| compound | space group | theory | result | experimental value |
|---|---|---|---|---|
| CsLi4AlAs2S | Cmce | HSE06 | calculated minimum direct energy gap 2.08 eV; calculated band gap in the presence of spin-orbit coupling 1.99 eV | - |
| LuInF6 | P21/m | HSE06 | calculated minimum direct energy gap 7.03 eV | - |
| ZrMgKF7 | Cmcm | HSE06 | calculated minimum direct energy gap 8.38 eV | - |
| Be2SeS | R3m | HSE06 | calculated minimum direct energy gap 4.75 eV; mass density 3.42 g/cm³; decomposition energy (negative if stable) 19 meV per atom | - |
| BeB2O4 | I-4 | r²SCANh | calculated minimum direct energy gap 8.90 eV; mass density 3.27 g/cm³; decomposition energy (negative if stable) 63 meV per atom | - |
| langbeinite-type Mo3Mg2Cs2O12 | - | HSE06 | calculated minimum direct energy gap 5.82 eV | - |
| SnIn2HgP4 | I-42m | HSE06 | calculated minimum direct energy gap 0.90 eV | - |
| ScBiTeO6 | P-31c | HSE06 | calculated minimum direct energy gap 3.47 eV | - |
| Mg2ScO2(BO3) | Pbam | HSE06 | calculated minimum direct energy gap 6.61 eV | - |
| MgSi2B12 | Pbam | HSE06 | calculated minimum direct energy gap 2.60 eV | - |
| Cu3BiGd11KO24 | P1 | HSE06 | calculated minimum direct energy gap 2.50 eV; mass density 7.62 g/cm³ | - |
| B2CS | I-42d | HSE06 | calculated minimum direct energy gap 2.21 eV; mass density 3.13 g/cm³; decomposition energy (negative if stable) 81 meV per atom | - |
| CaLi2Br4 | C2/m | r2SCAN | calculated minimum direct energy gap 5.18 eV | - |
| CdCu2SiS4 | Pc | HSE06 | calculated minimum direct energy gap 2.55 eV; calculated band gap in the presence of spin-orbit coupling 2.54 eV | CdCu2SiS4 (orthorhombic, Pmn21): band gap 2.45 eV |
| BeCu3LiSi2SeS6 | Cc | HSE06 | calculated minimum direct energy gap 1.97 eV; calculated band gap in the presence of spin-orbit coupling 1.84 eV; mass density 3.53 g/cm³; decomposition energy (negative if stable) 30 meV per atom | - |
| BeSr2Sb2 | P4_2/mcm | r²SCANh | calculated minimum direct energy gap 0.64 eV; mass density 4.72 g/cm³; decomposition energy (negative if stable) 51 meV per atom | - |